Calculated properties

Calculations on Ni3InN (space group Pm-3m) with AM05 (remark: doubtful) yield a total density of states (TDOS) at E_F of 0.388 states/eV per atom. With BLYP, we obtain for Cu5CoSn2 (space group Pmm2) (P = 2.5 GPa) a total density of states (TDOS) at E_F of 0.547 states/eV per atom. Calculations on Ta2NbC3 (space group P-3m1) (P = 1.5 GPa) with GGA-PBE yield a total density of states (TDOS) at E_F of 0.286 states/eV per atom. With rVV10, we obtain for WNbS2Te2 (space group P3m1) ([11-20] axis strained uniaxially by -2%) a total density of states (TDOS) at E_F of 0.856 states/eV per atom, an energy relative to the unstrained structure of 3.841 meV per atom and a stress along the uniaxial loading direction (positive for tension) of -2.667 GPa. Calculations on Fe2CoPd (space group P4/mmm) with rVV10 yield a total density of states (TDOS) at E_F of 0.829 states/eV per atom, a ⟨v_F⟩ of 3.058 10⁵ m/s, a spin polarization near the Fermi level of -65.74 % and a max. atomic spin moment m_s of 2.742 μB. Calculations on WTiCN (space group P-3m1) with GGA-PBE yield a total density of states (TDOS) at E_F of 0.709 states/eV per atom. Calculations on ordered PtSi0.25Ge0.75 (space group R3) with GGA-PBEsol yield a total density of states (TDOS) at E_F of 0.239 states/eV per atom. Calculations on γ-MoC with GGA-PBE yield a total density of states (TDOS) at E_F of 0.208 states/eV per atom and a ⟨v_F⟩ of 5.636 10⁵ m/s. With GGA-PBE, we obtain for L12 MnNi3 ((111) in-plane biaxial strain of +1%) a total density of states (TDOS) at E_F of 0.912 states/eV per atom, a ⟨v_F⟩ of 2.620 10⁵ m/s, a spin polarization near the Fermi level of 2.98 % and a max. atomic spin moment m_s of 3.055 μB. Measurements on unstrained MnNi3 (Cu3Au type, ordered, Pm-3m) find an ordered moment of 3.18 μB (for Mn, 298 K, neutron diffraction). With WC, we obtain for LiLa3In4 (space group I4mm) a total density of states (TDOS) at E_F of 0.850 states/eV per atom. With DFT-LDA, we obtain for CoSb6Te2 (space group P-62m) (P = 4 GPa) (remark: doubtful) a total density of states (TDOS) at E_F of 0.623 states/eV per atom. Calculations on CaGa5 (space group F-43m) (P = 1 GPa) with WC yield a total density of states (TDOS) at E_F of 0.591 states/eV per atom. With RPBE, we obtain for PtNiSi2 (space group Pmc21) ((001) in-plane biaxial strain of -1.5%) a total density of states (TDOS) at E_F of 0.234 states/eV per atom. Calculations on ordered W0.5Mo0.5N (space group Pmm2) ((010) in-plane biaxial strain of +1.5%) with GGA-PBEsol yield a total density of states (TDOS) at E_F of 0.556 states/eV per atom and a ⟨v_F⟩ of 5.051 10⁵ m/s. Calculations on ordered Ge0.25Sn0.375Si0.375 (space group R3m) (P = 2 GPa) with GGA-PBEsol yield a total density of states (TDOS) at E_F of 0.039 states/eV per atom. Calculations on La2MnAlO6 (space group P4/mmm) with GGA-PBE yield a total density of states (TDOS) at E_F of 0.219 states/eV per atom, a spin polarization near the Fermi level of -52.86 % and a max. atomic spin moment m_s of 3.185 μB. With GGA-PBEsol, we obtain for SrAu5 (space group P6/mmm) a total density of states (TDOS) at E_F of 0.344 states/eV per atom. Calculations on VSiC2 (space group P-4m2) with GGA-PBE yield a total density of states (TDOS) at E_F of 0.585 states/eV per atom, a ⟨v_F⟩ of 2.815 10⁵ m/s and a max. atomic spin moment m_s of 0.470 μB. Calculations on PtNiGeSi (space group Pmn21) ((100) in-plane biaxial strain of +2.25%) with GGA-PBEsol yield a total density of states (TDOS) at E_F of 0.304 states/eV per atom, an energy relative to the unstrained structure of 8.840 meV per atom and an avg. in-plane stress (+ = tension) of 3.820 GPa. With GGA-PBEsol, we obtain for TiNb (space group Cmmm) a total density of states (TDOS) at E_F of 1.665 states/eV per atom and a ⟨v_F⟩ of 3.635 10⁵ m/s. With GGA-PBE, we obtain for Ta2Si (space group I4/mcm) (+2% biaxial strain in the (100) plane) a total density of states (TDOS) at E_F of 0.526 states/eV per atom, an energy relative to the unstrained structure of 13.00 meV per atom and an avg. in-plane stress (+ = tension) of 6.343 GPa. With r²SCAN+SOC, we obtain for WP (space group P-6m2) a total density of states (TDOS) at E_F of 0.362 states/eV per atom and a ⟨v_F⟩ of 6.962 10⁵ m/s. Calculations on PtSe2 (space group P63/mmc) with PBE+D3(BJ) yield a total density of states (TDOS) at E_F of 0.499 states/eV per atom and a total energy relative to the octahedrally coordinated 1T polytype of 405.9 meV per atom. With WC, we obtain for NiCu (space group I41/amd) ((001) in-plane biaxial strain of +1.5%) a total density of states (TDOS) at E_F of 1.038 states/eV per atom and a ⟨v_F⟩ of 1.930 10⁵ m/s.